LAK ΔSCF on r2SCAN geometries predicts that an O atom (neighbours Ga at 1.83 Å (which has 4 O), Zn at 1.98 Å (4 O), Zn at 2.02 Å (4 O), Zn at 2.27 Å (4 O); 2.4 Å from the defect) at interstitial H (charge -1; as H on metal; nearest metals Zn at 1.7 Å, Zn at 1.8 Å, Zn at 1.9 Å, Zn at 2.4 Å and Ga at 3.1 Å) in amorphous indium gallium zinc oxide with an atomic ratio of In:Ga:Zn = 1:3:6 (remark: not checked against measurements; a learned potential made the glass; usually not the lowest form at this charge; includes a lasting rearrangement of the glass; without the cell's charged background, about 0.2 eV higher per unit of positive charge) has a core-level O 1s binding-energy shift (relative to its element's mean in the defect-free film) of -0.16 eV.
binary-encounter-Bethe (BEB) theory on G0W0 levels//ωB97X-D3(BJ) gives gaseous NO3 (name: the neutral radical of the nitrato ligand) (remark: not checked against measurements) an electron energy at the peak of the ionization cross section of 104 eV.